First-principles data

| formula | system | functional | distance from the Cu atom to its nearest neighbour, O (charge +1) [Å] | displacement of the Cu atom from the lattice site (charge +1) [Å] | distance from the Cu atom to its nearest neighbour, O (charge 0) [Å] | displacement of the Cu atom from the lattice site (charge 0) [Å] | distance from the Cu atom to its nearest neighbour, O (charge -1) [Å] | displacement of the Cu atom from the lattice site (charge -1) [Å] |
|---|---|---|---|---|---|---|---|---|
| sinoite (Si₂ON₂) | Cu_Si defect | HSE06 hybrid DFT | 1.78 | 0.20 | 1.79 | 0.10 | 1.82 | 0.18 |